the reaction SiCl2I* → SiClI* + Cl* on Si-terminated MnP-type RhSi(011) (axes b < a < c)
functional: r2SCAN+rVV10//rev-vdW-DF2
remark: the same calculation in rev-vdW-DF2 missed its lab check; the saddle has no imaginary mode on a rigid slab
activation barrier from the adsorbed reactant: 0.06 eV

Hf0.5Zr0.5O2:Lu (Pca2₁, 6.25% cation-site substitution, 1.56% of O sites vacant for charge balance), (001) film at 0% biaxial strain, one quasi-random Hf15Zr15Lu2O63 cell, single domain, axis 1 the long one and 3 along the polarization as counted from fluorite
functional: r2SCAN+rVV10
remark: not checked against measurements
piezoelectric constant e33: -1.34 C/m²
piezoelectric constant e31: -1.26 C/m²
piezoelectric constant e32: -1.50 C/m²
piezoelectric constant e15: -0.18 C/m²
piezoelectric constant e24: 0.66 C/m²

cubic ZrC (Fm-3m, no. 225), slip by 1/2[110] on the (001) plane
functional: LDA on r2SCAN geometries
remark: not checked against measurements
unstable stacking fault energy (relaxed only along the normal): 3059 mJ/m²

Si(110), with one H on each top Si atom, after replacing 0.8 H per nm² by F, reaction H(surface) + 1/2 F2(g) → F(surface) + 1/2 H2(g), 1.25 nm² cell
functional: HSE06//r2SCAN+rVV10
remark: r2SCAN+rVV10 missed its lab check on metals
mean reaction energy (from zero up to this coverage): -3.73 eV

potassium–copper neutral-atom pair in isolation, lowest electronic state found, classical scattering by the repulsive part of the potential, Cu striking K at rest, by laboratory energy
functional: scalar-relativistic r2SCAN
remark: not checked against measurements
nuclear stopping cross section (at 263 eV): 394 eV Å²
nuclear stopping cross section (at 788 eV): 698 eV Å²
nuclear stopping cross section (at 2625 eV): 1240 eV Å²
nuclear stopping cross section (at 7876 eV): 1830 eV Å²

otherwise H-terminated Si(001)-(2×1) with nonrebonded SB steps, reaction CH3* + H* → CH4(g) (recombinative desorption) at two neighbouring atoms of a step's edge (Ge-CH3 and Ge-H), 4.73 nm² cell
functional: rev-vdW-DF2//r2SCAN+rVV10
remark: not checked against measurements; a state with two lone dangling bonds may have a lower, spin-polarized form; its electronic state is in doubt
reaction energy (to the separated products): 1.20 eV
reaction energy (to the adsorbed products, before desorption): 1.06 eV
desorption energy of the gaseous product: 0.14 eV

amorphous In-Ga-Zn oxide (In:Ga:Zn = 1:1:2), In atom (bonded to 6 O; to 5 O without the defect; 2.69 Å from the defect) at interstitial H (charge +1; as a hydroxyl; nearest metals Zn at 2.3 Å, Zn at 2.6 Å, Zn at 2.6 Å, In at 2.7 Å and In at 2.8 Å)
functional: HSE06 on r2SCAN geometries
remark: such values missed their lab check, which had only other elements; a learned potential made the glass
quadrupole coupling C_Q of ¹¹⁵In: 180 MHz

clean AlN(0001)-(2×2) with Al adatoms, reaction GeH4(g) → GeH3* + H* (dissociative adsorption; GeH3 goes to the Al rest atom and H to the Al adatom) at an adatom and the nearest rest atom (bare Al and bare Al), 1.00 nm² cell
functional: rev-vdW-DF2//r2SCAN+rVV10
remark: r2SCAN+rVV10 missed its lab check on barriers; one fragment hasn't reached its own site; other bonds change too; the product isn't quite the equation's
reverse barrier: 1.32 eV

Ru(2,4-pentanedionate)3 surface species on (10-11)-oriented ruthenium, acac: acetylacetonate
functional: detailed balance with unit sticking on rev-vdW-DF2
remark: this method missed its lab check on binding energies; close to its periodic image, so may depend on the cell's size
log10 of the desorption rate constant in s⁻¹ (200 °C): -36.2
log10 of the desorption rate constant in s⁻¹ (300 °C): -25.6
log10 of the desorption rate constant in s⁻¹ (400 °C): -18.3

hydrogenated amorphous carbon (a-C:H) with 36% H (modelled as C96H54), one HF molecule
functional: r2SCAN on r2SCAN+rVV10 geometries
remark: not checked against measurements; the glass is a bond-switching model
barrier to permeation (highest point of the easiest path through the glass, relative to the free gas, median over 5 cells): 0.80 eV
barrier to diffusion (highest point of the easiest path through the glass, relative to the lowest site, median over 5 cells): 1.15 eV

interstitially incorporated Mo in amorphous TiB2, relaxed from the largest voids, mean over sites
functional: r²SCAN
remark: a learned potential made the glass
Bader charge of Mo (at rest): 0.52 e
Bader volume of Mo (at rest): 14.5 Å³
magnetic moment of Mo (at rest): 0.0 μB
distance from Mo to its nearest atom (at rest): 2.17 Å

Si substitutional at the W site of freestanding single-layer WSi2N4
functional: rev-vdW-DF2
remark: such values missed their lab check
transition level above valence band (-1/-2): 1.72 eV
transition level below conduction band (-1/-2): 0.36 eV
transition level relative to the vacuum level (-1/-2): -3.62 eV

β-Si3N4(0001) with 6.0 NH2 and 6.0 NH per nm², band of the Si-C stretch of CH2 bonded to C and Si (mixed with the skeletal bend at Si bonded to C, two Cl and N; 2 modes per cell) at the reacting site after the step N-H* + Si(nPr)Cl3 → N-Si(nPr)Cl2* + HCl, 1.5 nm² cell
functional: r2SCAN+rVV10
remark: such values missed their lab check in r2SCAN+rVV10; the product may have lower forms
harmonic wavenumber (intensity-weighted mean): 738 cm-1

the gas-phase protolysis Ir(CH2CHCH2)(CO)3 + HCl → IrCl(CO)3 + CH3CHCH2
functional: transition-state theory with Eckart tunneling on r2SCAN-D4//ωB97X-D3(BJ)
remark: the same calculation in ωB97M-V missed its lab check on rates; part of the path wasn't followed, so the barrier may be higher
log10 of the rate constant in cm³ molecule⁻¹ s⁻¹ (100 °C, high-pressure limit): -15.7
log10 of the rate constant in cm³ molecule⁻¹ s⁻¹ (200 °C, high-pressure limit): -15.2
log10 of the rate constant in cm³ molecule⁻¹ s⁻¹ (300 °C, high-pressure limit): -14.8
log10 of the rate constant in cm³ molecule⁻¹ s⁻¹ (400 °C, high-pressure limit): -14.5

first intermediate in the aqueous cleavage of the Si-O bond of Si(OH)3-OHf(OH)3 (a cluster model of a silicate of Hf) by HF, 3 further explicit waters, etchant at 1 mol/L, associative path; at this point: adduct
functional: ωB97M-V/SMD//B3LYP-D4
Si-O Wiberg bond order (bond to the leaving group): 0.73
intrinsic atomic orbital charge on the central Si: 1.88 e
intrinsic atomic orbital charge on the leaving O: -0.97 e
Si-F Wiberg bond order (new bond): 0.42

aqueous [Ga(C4H2O4)(H2O)4]⁺, octahedral, singlet, ligand bound by 2 carboxyl O; ligand, in any protonation state: maleate
functional: ωB97M-V/SMD//B3LYP-D4 with no outer waters
HOMO energy: -10.193 eV
LUMO energy (may be a diffuse state): 0.338 eV
continuum solvation energy: -523.5 kJ/mol
dipole moment (about the center of mass): 23.68 D